r2SCAN+D3(BJ)-ATM predicts that an atomically thin sheet of BiSbSeTe2 (C2/m, monoclinic) (1 ML) has a CBM depth below vacuum of 4.2 eV.

PBE predicts that a sheet of Sn2Ge2Te3Se (remark: doubtful) has a CBM depth below vacuum of 3.6 eV.

PBE+D3 gives the (110) facet of alpha-copper indium diselenide (film 6.2 angstroms in thickness) a CBM depth below vacuum of 4.1 eV. Experimentally, CuInSe2 (chalcopyrite, I-42d) has an electron affinity of 4.58 eV (300 K).

PBE predicts that an atomically thin sheet of PtPdSe2TeS (remark: doubtful) has a CBM depth below vacuum of 4.0 eV.

PBE+D4 predicts that the (11-20) facet of wurtzite boron phosphide (film 11.2 angstroms in thickness) has a CBM depth below vacuum of 4.6 eV.

r2SCAN predicts that the (10-10) facet of wurtzite zinc sulfide (film 10.0 angstroms in thickness) has a CBM depth below vacuum of 3.6 eV. In experiments on ZnS (zincblende, F-43m), the electron affinity is 3.9 eV.

PBEsol gives the (110) surface of BN (F-43m) (8.9 Å film) a CBM depth below vacuum of 4.5 eV. In experiments on BN (cubic, F-43m), the electron affinity is -0.3 eV.

PBE predicts that the (11-20) surface of Cd5S4Se (R3m) (4.2 Å film) has a CBM depth below vacuum of 3.9 eV.

WC predicts that the (11-20) surface of MgCdSe2 (R3m) (4.3 Å film) has a CBM depth below vacuum of 3.6 eV.

SCAN gives a (10-10) film of Al6C3SeS2 (about 10 Å thick ({11-20} on the underlying hexagonal axes), with In for the outermost Al) a CBM depth below vacuum of 3.5 eV.

PBE gives the (0001) facet of beta-silicon nitride (P63/m, hexagonal) (film 7.3 angstroms in thickness) a CBM depth below vacuum of 3.7 eV. As measured, Si3N4 (amorphous) has an electron affinity of 2.1 eV.

PBE predicts that the (110) facet of β-gallium oxide (film 12.0 angstroms in thickness) (remark: doubtful: the cells may differ in a second way, such as a distortion that only some of them made, so their differences needn't come from the stated change) has a CBM depth below vacuum of 5.0 eV. Measurements on Ga2O3 (C2/m) find an electron affinity of 4 eV.

rev-vdW-DF2 predicts that an atomically thin sheet of InGa5Te6 (Cm, monoclinic) (2-layer stack) has a CBM depth below vacuum of 4.0 eV.

LDA predicts that an atomically thin sheet of SnZnS2 (R3m, rhombohedral) (4-layer stack) (remark: doubtful) has a CBM depth below vacuum of 4.6 eV.

PBEsol gives the (110) facet of Cs2NaScI6 (Fm-3m, cubic) (film 8.4 angstroms in thickness) a CBM depth below vacuum of 3.3 eV.

PBE predicts that the (11-20) facet of ZnSiSb2 (R3m, rhombohedral) (film 4.3 angstroms in thickness) has a CBM depth below vacuum of 4.4 eV.